Computed values

Calculations on NaAgN$_2$O$_6$ in R$\bar{3}$, no. 148 with hybrid DFT (HSE06) yield a mixing energy relative to NaNO$_3$ and AgNO$_3$ in the R$\bar{3}$c structure of -1.261 meV atom⁻¹.
With hybrid DFT (HSE06), we obtain for Hf$_2$NbGa in P4/mmm, no. 123 a formation energy of -0.2 eV/atom.
Calculations on KInMo2O8 in P-3m1 with SevenNet-0 (machine-learned potential) yield a lowest ω$_{opt}$(Γ) (< 0 if imaginary) of -26.48 cm-1.
With DFT (r2SCAN), we obtain for ZnAl$_2$SiN$_4$ in I$\bar{4}$2m, no. 121 a static ε$_r$ of 9.
Calculations on HfMoGa in I4mm, no. 107 with HSE12s+SOC yield a theoretical band gap of 0.0 eV.
Calculations on Mg$_3$SeO$_2$ in Cmc2$_1$, no. 36 with DFT (PBEsol) yield a K$_0$ of 91 GPa.
With DFT (PBEsol), we obtain for CsNaS in R$\bar{3}$m, no. 166 an elastic stiffness c33 of 13.14 GPa, an elastic stiffness c44 of 11.62 GPa, a Poisson's ratio (Voigt–Reuss–Hill average) of 0.292, a v$_L$ (polycrystal) of 2.707 km s⁻¹, a transverse wave speed c$_T$ in a polycrystalline solid of 1.468 km s⁻¹ and a θ$_D$ from the mean sound velocity of 151.4 K.
With hybrid DFT (HSE06), we obtain for ordered Ge$_{0.75}$Si$_{0.25}$ in P3m1, no. 156 (+1% equibiaxial strain in (0001)) a theoretical minimum direct band gap of 0.428 eV.
Calculations on Mg$_3$Y$_2$Mn in P4/mmm, no. 123 with PBEsol+DMFT yield a largest lasting magnetic moment of any d shell in the paramagnetic regime of 3.574 μB and a highest instantaneous on-site magnetic moment of the d electrons of 3.670 μB.
With DFT (r2SCAN), we obtain for BaPtBiO6 in P312 a lowest ω$_{opt}$(Γ) (< 0 if imaginary) of 88.98 cm-1.
With DFT-LDA, we obtain for Al2CF2 in P-3m1 (remark: doubtful: the cell is unstable against strain in DFT) a modulus of rigidity (Hill average) of 25.66 GPa, a Young's modulus E in the Hill approximation of 69.53 GPa, an elastic stiffness c11 of 257.8 GPa, an elastic stiffness c12 of 156.9 GPa, an elastic stiffness c13 of 22.19 GPa and an elastic stiffness c33 of 56.47 GPa.
Calculations on Ca$_3$GeS$_4$ in Pmm2, no. 25 with mBJ yield a theoretical band gap of 1.4 eV.